According to r²SCAN-D4//ωB97X-D3(BJ), the gas-phase dissociative electron attachment e⁻ + AlH2(hmds) → AlH(hmds) + H⁻ (hmds: bis(trimethylsilyl)amido) (remark: not checked against measurements) has an Eth (thermochemical, 0 K) of 2.73 eV.
According to PBE0-D3(BJ)//ωB97X-D3(BJ), electron-impact ion-pair formation from gas-phase CrO2 giving CrO⁺ and O⁻ (remark: not checked against measurements) has an Eth (thermochemical, 0 K) of 11.80 eV.
At the CCSD(T)//ωB97X-D3(BJ) level, the gas-phase dissociative electron attachment e⁻ + MgH(NEtMe) → MgH⁻ + NEtMe (remark: not checked against measurements) shows an Eth (thermochemical, 0 K) of 2.22 eV.
At the B2GP-PLYP-D3(BJ)//ωB97X-D3(BJ) level, the gas-phase dissociative ionization e⁻ + ZrCpMe3 → ZrMe3 + Cp⁺ + 2 e⁻ (remark: not checked against measurements) shows an Eth (thermochemical, 0 K) of 12.83 eV.
At the B2GP-PLYP-D3(BJ)//ωB97X-D3(BJ) level, the gas-phase dissociative ionization e⁻ + RhF6 → RhF5 + F⁺ + 2 e⁻ (remark: not checked against measurements) shows an Eth (thermochemical, 0 K) of 19.54 eV.
According to B2GP-PLYP-D3(BJ)//ωB97X-D3(BJ), the gas-phase ion-pair formation e⁻ + InMe2(OCH2CF3) → InMe2⁺ + OCH2CF3⁻ + e⁻ (remark: not checked against measurements) has an Eth (thermochemical, 0 K) of 7.05 eV.
At the PBE0-D3(BJ)//ωB97X-D3(BJ) level, electron-impact ion-pair formation from gas-phase CBr3 giving CBr2⁺ and Br⁻ (remark: not checked against measurements) shows an Eth (thermochemical, 0 K) of 7.89 eV.
At the PBE0-D3(BJ)//ωB97X-D3(BJ) level, the gas-phase dissociative ionization e⁻ + CrF2 → CrF⁺ + F + 2 e⁻ (remark: not checked against measurements) shows an Eth (thermochemical, 0 K) of 13.13 eV.
At the r²SCAN-D4//ωB97X-D3(BJ) level, the reaction CH3CF2(g) + e⁻ → CH3CF⁻(g) + F(g) (parent molecule: 1,1-difluoroethyl radical) (remark: not checked against measurements) shows an Eth (thermochemical, 0 K) of 4.48 eV.
According to r²SCAN-D4//ωB97X-D3(BJ), the reaction BBr2I(g) + e⁻ → BBrI⁻(g) + Br(g) (remark: not checked against measurements) has an Eth (thermochemical, 0 K) of 2.54 eV.
According to B2GP-PLYP-D3(BJ)//ωB97X-D3(BJ), F⁺ fragment ion production via e⁻ + HfF(NH3) → Hf(NH3) + F⁺ + 2e⁻ in the gas phase (remark: not checked against measurements) has an Eth (thermochemical, 0 K) of 24.60 eV.
At the CCSD(T)//ωB97X-D3(BJ) level, the gas-phase dissociative electron attachment e⁻ + ZnEt(OSiH3) → ZnEt + SiH3O⁻ (remark: not checked against measurements) shows an Eth (thermochemical, 0 K) of 1.57 eV.